Computed values

compound  system  theory  remark  interlayer binding energy of the bilayer [J m-2]
nickel dioxide (NiO₂)  2D slab, two stacked monolayers, same orientation, oxygen above deeper-lying oxygen  r2SCAN+D3(BJ)  -  0.312
indium suboxide (In₂O)  2D slab, two stacked monolayers, same orientation, indium above deeper-lying indium  r2SCAN+D3(BJ)  doubtful  0.351
S₂Sb₂Te  2D slab, parallel-stacked bilayer, S on top of S  r2SCAN+D3(BJ)  -  0.174
CaIMgSb  2D slab, 2L, θ = 180°, I atop I  r2SCAN+D3(BJ)  -  0.111
GaSe  sheet, two layers, parallel, Se over Se  r2SCAN+D4  -  0.139
At₂Pb  2D slab, parallel bilayer, At-on-Pb stacking  rev-vdW-DF2  -  0.197
GaInSe₂  2D slab, parallel bilayer, Se-on-Ga stacking  r2SCAN+D3(BJ)  -  0.248
PbZnSeTe  sheet, two layers, turned 180°, Se over a hollow  r2SCAN+D3(BJ)  -  0.270